Simulation summary

| Formula | Space group | System | Method | Result | lab value |
|---|---|---|---|---|---|
| Cu₆TaNbS₈ | P4̄m2 | - | DFT-r2SCAN | ΔEf -0.72 eV atom⁻¹ | - |
| Hf₇As₄ | C2/m | Nᵢ | DFT-r2SCAN | Eb of one added N atom 2.14 eV; relaxation volume Ω_rel of an interstitial nitrogen atom 3.7 Å³; change in total magnetization of the cell upon insertion of one N atom -0.75 μB | - |
| Zn₂GeSiN₄ | P2₁ | - | DFT-HSE06 | theoretical Eg (direct) 4.13 eV | - |
| CaPd | Pm3̄m | Hᵢ | BEEF-vdW | Eb of one added H atom 0.21 eV; relaxation volume Ω_rel of an interstitial hydrogen atom 0.4 Å³; change in total magnetization of the cell upon insertion of one H atom 0.00 μB | - |
| W₂In | P3̄m1 | (011̄1) slab | RPBE | nitrogen adsorption energy calculated with the RPBE functional -0.85 eV | - |
| Hg3CdSe4 | Pmn21 | - | HSE06+D3 | theoretical VBM–CBM gap 0.34 eV | - |
| rock-salt argentous fluoride | - | - | DFT-r2SCAN | calculated density 7.07 g/cm3; formation energy with respect to competing phases 20 meV per atom; cohesive energy 3.00 eV atom⁻¹ | density 7.076 g/cm³ (293 K), cohesive energy 136 kcal/mol (six-coordinate structure) |
| C₄N₅S₃ | P2₁/c | - | DD-RSH-CAM | theoretical VBM–CBM gap 0.88 eV | - |
| infinite-layer NdNiO₂ | - | - | DFT-r2SCAN | ΔEf -2.38 eV atom⁻¹ | - |
| Ba6PtTi5O18 | P3m1 | - | r²SCAN+rVV10 | ΔEf -3.21 eV atom⁻¹ | - |
| AlAsSe3 | P21 | - | r²SCAN+rVV10 | ΔEf -0.52 eV atom⁻¹ | - |
| PbZn₁₅O₁₆ | Cm | - | B3LYP | theoretical VBM–CBM gap 2.65 eV | - |
| Lu2CoAl4Si2 | I4/mmm | (001) surface | RPBE | hydrogen adsorption energy calculated with the RPBE functional -0.06 eV | - |
| HgCd2SeS2 | Cmc21 | - | r²SCAN, with the LDA for the positron | lifetime of delocalized positrons in the perfect lattice 249 ps | - |
| BaCu₂Sn₂ | P4/nmm | - | DFT-r2SCAN | cell volume per atom 23.5 Å^3/atom | - |
| Hf₃Zr₂N₄ | C2/m | - | DFT-r2SCAN | modulus of rigidity (G) 125 GPa; modulus of elasticity 317 GPa | - |
| Li₂ReBr₆ | P3̄1m | - | r²SCAN+rVV10 | K0 16 GPa | - |
| RhCd₂ | P4/mmm | - | r²SCAN+rVV10 | ΔEf -0.16 eV atom⁻¹ | - |
| perovskite TbVO₃ | Pnma | - | r²SCAN+U | Li insertion capacity 101 mAh/g | - |
| LaPdSb | P6₃/mmc | (101̄3) slab | DFT-r2SCAN | E_surf 0.97 J m-2 | - |
| Ag₂HgGeSe₄ | I4̄ | - | DFT-r2SCAN | cell volume per atom 26.6 Å^3/atom | - |
| ScSbTe₃ | R3m | - | DFT-HSE06 | theoretical Eg (direct) 1.01 eV; theoretical band gap with SOC 0.41 eV | - |
| Ag2GeSeS2 | Cmc21 | - | the study of doping limits (r²SCAN+rVV10, against HSE06's band edges) | upper limit of the Fermi level under n-type doping, measured down from the CBM 0.26 eV; lowest Fermi level attainable by p-type doping, referenced to the VBM 0.03 eV; max(n-type doping limit below CBM, p-type doping limit above VBM) 0.26 eV | - |
| Al₂SiTe | I4̄2d | - | DFT-r2SCAN | clamped-ion permittivity ε∞ computed with the r2SCAN functional 9.70 | - |